{"compound": "Sr2AgAs", "space_group": "Fm-3m, cubic", "method": "PBEsol+D3", "remark": "without LO-TO splitting", "ω_max(Γ) [1/cm]": 129}
{"compound": "ScNi2Ge2", "space_group": "I4/mmm", "method": "r²SCAN", "remark": "without LO-TO splitting", "ω_max(Γ) [1/cm]": 277}
{"compound": "Hf2MoFe", "space_group": "Fm-3m, cubic", "method": "r²SCAN", "remark": "without LO-TO splitting", "ω_max(Γ) [1/cm]": 190}
{"compound": "Mg2Zn2S3Te", "space_group": "Amm2, orthorhombic", "system": "at 3 GPa", "method": "PET-OMat-S (machine-learned potential)", "remark": "without LO-TO splitting", "ω_max(Γ) [1/cm]": 398}